Al2Si2AsP in Cm, #8; r2SCAN; mean distance from P to its 4 nearest neighbours: 2.366 Å; mean distance from As to its 4 nearest neighbours: 2.431 Å
CuBrCl in P21/m, #11; rVV10 (remark: doubtful); largest spin moment on one atom: 0.193 μB
Cr2Zn in I4/mmm, on the lattice of Cr2Al; LDA (remark: without LO-TO splitting); highest zone-center phonon frequency: 309 cm-1
La6LuScO2 in Fm-3m, +1% biaxial strain in the (001) plane; MACE-MPA-0 (machine-learned potential) (remark: without LO-TO splitting); highest zone-center phonon frequency: 284 cm-1